DFT results

| crystal | space group | case | functional | remark | result |
|---|---|---|---|---|---|
| Cd2OSe | I-42d, #122 | - | r2SCAN meta-GGA | - | volume 21.8 Å^3/atom |
| ZrNi3Ge2 | P63/mmc | (10-10) surface, 6.8 Å film | DFT-LDA | - | E_vac − EF 4.73 eV |
| VN(1 1 0) surface | I4_1md, #109 | film thickness 6.6 Å | r2SCAN meta-GGA | - | theoretical lowest direct bandgap 0.281 eV |
| BaSbSe2F | P21/c | sheet, 1 layer | HSE06+D3 | doubtful | reciprocal of the direction-averaged inverse hole effective mass 0.624 mₑ |
| Cu2ZnBr4 | I-42m | - | MACE-MPA-0 (machine-learned potential) | - | bulk modulus B0 19 GPa |
| In2AlPAs2(1 0 0) surface | I-4m2, #119 | film thickness 8.3 Å | DFT (PBEsol) | - | theoretical Eg 1.08 eV |
| Cr4AuGaC2 | P-6m2 | (11-20) surface, 5.7 Å film | r2SCAN meta-GGA | - | magnetization M 1.20 μ_B/atom |
| MgPb3S2Se2(10-10) surface | R-3m, #166 | film thickness 5.9 Å | MS1 | - | electron affinity χ 3.90 eV |